Formula, Space group, System, Functional, Remark, Result, experimental value
Nb₇Co, "Pm3̄, No. 200", -, mBEEF, -, volume 17 Å³/atom, -
In₂Al₄As₃P₃, "P3m1, No. 156", -, hybrid DFT (HSE06), -, volume 23 Å³/atom, -
CoCu₃Al₂, "P4mm, No. 99", -, MACE-MPA-0 (machine-learned potential), -, volume 12 Å³/atom, -
Sn₃Ge₂Si, "P3m1, No. 156", -, DFT (PBEsol), -, volume 28 Å³/atom, -
PdCu, "R3̄m, No. 166", under an applied pressure of 3 GPa, DFT (r2SCAN), -, reflectance at 589 nm 65.65 %; refractive index at 589 nm 2.133; extinction coefficient at 589 nm 3.876; refractive index at 193 nm 1.095; extinction coefficient at 193 nm 1.649, -
PtBiSe, "Pmn2₁, No. 31", -, hybrid DFT (HSE06), -, theoretical band gap 0.0 eV, "PtBiSe (pyrite type): band gap 0 eV (a metal, no gap)"
Zn2OS, I-42d, -, DFT (PBEsol), -, volume 15 Å³/atom, -
Ni₆AlSe₂, "I4mm, No. 107", -, PBEsol+DMFT, -, largest lasting moment of a d shell in the paramagnet 0.244 μB; largest instantaneous moment of a d shell 1.015 μB; mass enhancement of the quasiparticles 1.615, -
Mn2Fe5Pt, Imm2, on the lattice of Mn2Fe5Ni, hybrid DFT (HSE06), -, theoretical band gap 0.0 eV, -
Hg4SSeTe2, Fmm2, -, DFT (r2SCAN), -, lattice constant a 8.963 Å; lattice constant b 8.967 Å; lattice constant c 12.59 Å; density 7.671 g/cm³; mean distance to the nearest neighbour 2.675 Å, -
CaAgSb, "Pnma, No. 62", under biaxial strain of +0.5% in the (001) plane, MVS, -, onset of strong absorption (10 per μm) 1.958 eV; reflectance at 589 nm 42.02 %; refractive index at 589 nm 4.522; extinction coefficient at 589 nm 0.842; refractive index at 193 nm 1.383; extinction coefficient at 193 nm 1.667, -
RuCo₂Si₄, "R3̄m, No. 166", -, SG4, -, density of states within about 0.2 eV of the Fermi level 0.495 states/eV per atom, -
WMoSi₃C₅, "R3m, No. 160", "(0001) biaxial strain, ε∥ = -4.5%, ε⊥ = 0", DFT (r2SCAN), -, "density of states within about 0.2 eV of the Fermi level 0.380 states/eV per atom; energy relative to the unstrained cell 89.71 meV/atom; mean in-plane stress, positive in tension -30.49 GPa", -
Ir2PtPd, P4/mmm, -, DFT (r2SCAN), -, volume 15 Å³/atom, -
Ti₆RuPd, "Pm3̄, No. 200", -, HSE12s, -, density of states within about 0.2 eV of the Fermi level 0.906 states/eV per atom, -
RhCo₆Pt, "P6̄m2, No. 187", -, TPSS, -, net magnetic moment 1.4 μB/atom, -
Rb₂GeBr₂I₂, "I4/mmm, No. 139", -, AM05, doubtful: it includes the strain energy of another functional's geometry, formation energy -1.2 eV/atom, -
AuCuO, P21/m, +1% biaxial strain in the (100) plane, DFT (r2SCAN), -, volume 15 Å³/atom, -
Sc₄PdPt₃, "R3̄m, No. 166", in the Sc₄PdNi₃ lattice, DFT (r2SCAN), -, mean distance to the nearest neighbour 2.756 Å; mean distance from the Pt site to its first shell of neighbours 2.906 Å, -
inverse perovskite Sc₃InN, -, -, DFT (PBEsol), -, density of states within about 0.2 eV of the Fermi level 0.463 states/eV per atom, -
CdCl2, -, sheet, hybrid DFT (HSE06), -, electron affinity 3.7 eV, -
Co₂Pt₃Ni₂, "I4mm, No. 107", uniaxially strained by +1.2% along [110], DFT (r2SCAN), "doubtful: the cells may be in different spin or electronic states, so their differences needn't come from the stated change", shortest distance from Co to its first shell of neighbours 2.415 Å; mean transverse strain -0.607 %, -
Cr₂Ir, "Cmcm, No. 63", under biaxial strain of +3% in the (001) plane, DFT (PBEsol), "doubtful: the average over energy may be far from the value at the Fermi level itself, and can even change the other way", density of states within about 0.2 eV of the Fermi level 1.180 states/eV per atom, -
VF3, Pm-3m, spins up-up-down-down, DFT (r2SCAN), -, net magnetic moment 0.0 μB/atom, -